Calculated properties

At the PET-OMat-S (machine-learned potential) level, In2MnZr6 [P-62m] shows an elastic stiffness c44 of 49.39 GPa, a ν_H of 0.304, a polycrystalline longitudinal sound velocity of 4.551 km/s, a v_t (polycrystal) of 2.414 km/s and a θ_D from elastic constants of 287.9 K.
At the PET-MAD-S 1.6 (machine-learned potential) level, Pb5S4Se [I4/m] shows an elastic stiffness c44 of 14.97 GPa, a ν_H of 0.295, a polycrystalline longitudinal sound velocity of 3.434 km/s, a v_t (polycrystal) of 1.850 km/s and a θ_D from elastic constants of 204.2 K.
At the MEAM (force field) level, Fe2CoNi4 [I4/mmm] shows an elastic stiffness c44 of 91.02 GPa, a ν_H of 0.330, a polycrystalline longitudinal sound velocity of 5.787 km/s, a v_t (polycrystal) of 2.918 km/s and a θ_D from elastic constants of 434.9 K.
At the SevenNet-l3i5 (machine-learned potential) level, CrW3V4 [P4/mmm] shows an elastic stiffness c44 of 41.36 GPa, a ν_H of 0.412, a polycrystalline longitudinal sound velocity of 5.150 km/s, a v_t (polycrystal) of 1.988 km/s and a θ_D from elastic constants of 278.1 K.
At the PET-OMat-S (machine-learned potential) level, ZnAuMgBa [R3m] shows an elastic stiffness c44 of 8.07 GPa, a ν_H of 0.353, a polycrystalline longitudinal sound velocity of 2.870 km/s, a v_t (polycrystal) of 1.369 km/s and a θ_D from elastic constants of 151.1 K.
According to PBEsol, NbW2Mo [F-43m] has an elastic stiffness c44 of 108.1 GPa, a ν_H of 0.304, a polycrystalline longitudinal sound velocity of 5.546 km/s, a v_t (polycrystal) of 2.944 km/s and a θ_D from elastic constants of 389.1 K.
At the PET-OMat-S (machine-learned potential) level, Fe2GeSi [P4/mmm] shows an elastic stiffness c44 of 68.18 GPa, a ν_H of 0.318, a polycrystalline longitudinal sound velocity of 6.390 km/s, a v_t (polycrystal) of 3.303 km/s and a θ_D from elastic constants of 491.3 K.
At the SevenNet-l3i5 (machine-learned potential) level, TcKRb2O4 [I-4] shows an elastic stiffness c44 of 5.66 GPa, a ν_H of 0.375, a polycrystalline longitudinal sound velocity of 3.068 km/s, a v_t (polycrystal) of 1.370 km/s and a θ_D from elastic constants of 165.8 K.